Simulation summary

germanium (space group Fd-3m) substitutionally doped with arsenic to 8.1×10²⁰ atoms/cm³ (1.85 atomic percent) (neutral dopants in a periodic supercell, lattice constants fixed at the undoped r2SCAN values, -43m site symmetry) was studied in r²SCAN (remark: not checked against measurements), where its mean nearest-neighbour distance of arsenic equals 2.504 Å, its displacement of the As atom from its ideal lattice site equals 0.00 Å and its mean nearest-neighbour distance at the substitution site in the pristine host equals 2.458 Å.

Within r²SCAN, 4H-SiC (space group P6₃mc) in which As replaces 6.25% of the Si atoms (3.0×10²¹ cm⁻³) (periodic array of neutral dopants, site beside 4 C (quasi-cubic), at the undoped r2SCAN lattice, site symmetry 3m) (remark: not checked against measurements; another form is close in energy, and other methods may prefer it) is found to have a mean nearest-neighbour distance of arsenic of 1.936 Å, a distance from As to its closest neighboring atom of 1.932 Å, a longest As nearest-neighbor bond length of 1.937 Å, a displacement of the As atom from its ideal lattice site of 0.01 Å, a mean nearest-neighbour distance at the substitution site in the pristine host of 1.885 Å and an average linear lattice expansion if the cell were free to relax of 0.323 %.

heavily arsenic-doped 3C-SiC (F-43m) with 0.926% silicon-site substitution (4.5×10²⁰ cm⁻³) (neutral dopants in a periodic supercell, lattice constants fixed at the undoped r2SCAN values, -43m site symmetry) was studied in r²SCAN (remark: not checked against measurements), where its mean nearest-neighbour distance of arsenic equals 1.930 Å, its displacement of the As atom from its ideal lattice site equals 0.00 Å and its mean nearest-neighbour distance at the substitution site in the pristine host equals 1.887 Å.

Si (Fd-3m) with As on 1.56% of the Si sites (7.7×10²⁰ cm⁻³) (periodic array of neutral dopants, at the undoped r2SCAN lattice, site symmetry -43m) was studied in r²SCAN (remark: not checked against measurements), where its mean nearest-neighbour distance of arsenic equals 2.425 Å, its displacement of the As atom from its ideal lattice site equals 0.00 Å and its mean nearest-neighbour distance at the substitution site in the pristine host equals 2.357 Å.

bulk SnO2 (P42/mnm) in which As substitutes for 4.17 mol% of the Sn (dopant density 1.1×10²¹ cm⁻³) (periodic array of neutral dopants, at the undoped r2SCAN lattice, site symmetry mmm) was studied in r²SCAN (remark: not checked against measurements), where its mean nearest-neighbour distance of arsenic equals 1.913 Å, its distance from As to its closest neighboring atom equals 1.910 Å, its longest As nearest-neighbor bond length equals 1.919 Å, its displacement of the As atom from its ideal lattice site equals 0.00 Å and its mean nearest-neighbour distance at the substitution site in the pristine host equals 2.064 Å.

Within r²SCAN, Si:As (Fd-3m, 3.12 at.% substitutional, N_As = 1.5×10²¹ cm⁻³) (neutral dopants in a periodic supercell, lattice constants fixed at the undoped r2SCAN values, -43m site symmetry) (remark: not checked against measurements) is found to have a mean nearest-neighbour distance of arsenic of 2.425 Å, a displacement of the As atom from its ideal lattice site of 0.00 Å and a mean nearest-neighbour distance at the substitution site in the pristine host of 2.357 Å.

zinc-blende SiC (3C, F-43m) with 3.12% As substitution on the Si sublattice (1.5×10²¹ dopants/cm³) (neutral dopants in a periodic supercell, lattice constants fixed at the undoped r2SCAN values, -43m site symmetry) was studied in r²SCAN (remark: not checked against measurements), where its mean nearest-neighbour distance of arsenic equals 1.929 Å, its displacement of the As atom from its ideal lattice site equals 0.00 Å and its mean nearest-neighbour distance at the substitution site in the pristine host equals 1.887 Å.

Within r²SCAN, heavily As-doped Si3Ge (P-4m2) with 3.12% substitution on the Ge sublattice (3.8×10²⁰ cm⁻³) (alloy with chemical order, periodic uncharged dopants, r2SCAN-optimized lattice of the undoped material, site-symmetry group -42m) (remark: not checked against measurements) is found to have a mean nearest-neighbour distance of arsenic of 2.434 Å, a displacement of the As atom from its ideal lattice site of 0.00 Å and a mean nearest-neighbour distance at the substitution site in the pristine host of 2.396 Å.

3C-SiC (F-43m) with As on 1.56% of the Si sites (7.6×10²⁰ cm⁻³) (periodic array of neutral dopants, at the undoped r2SCAN lattice, site symmetry -43m) was studied in r²SCAN (remark: not checked against measurements), where its mean nearest-neighbour distance of arsenic equals 1.930 Å, its displacement of the As atom from its ideal lattice site equals 0.00 Å and its mean nearest-neighbour distance at the substitution site in the pristine host equals 1.887 Å.

4H-SiC (space group P6₃mc) in which As replaces 2.78% of the C atoms (1.3×10²¹ cm⁻³) (periodic array of neutral dopants, site beside 4 Si (hexagonal), at the undoped r2SCAN lattice, site symmetry 3m) was studied in r²SCAN (remark: not checked against measurements; another form is close in energy, and other methods may prefer it), where its mean nearest-neighbour distance of arsenic equals 2.188 Å, its distance from As to its closest neighboring atom equals 2.183 Å, its longest As nearest-neighbor bond length equals 2.202 Å, its displacement of the As atom from its ideal lattice site equals 0.00 Å, its mean nearest-neighbour distance at the substitution site in the pristine host equals 1.886 Å and its average linear lattice expansion if the cell were free to relax equals 0.704 %.